Computed values

Compound; Theory; Remark; Result
Pmmn CuTe(001) on Pnma Sb2Se3(101); r2SCAN+rVV10 with HSE06 band edges; this method failed a lab check: a barrier's change between two metals on one substrate; "barrier height Φ_Bn 0.41 eV; barrier height Φ_Bp 0.93 eV"
crystalline TaYN2 on amorphous ZrO2 with 2 O/nm² between them; r2SCAN with HSE06 band edges; "a learned potential made the glass; doubtful"; barrier height Φ_Bp 4.251 eV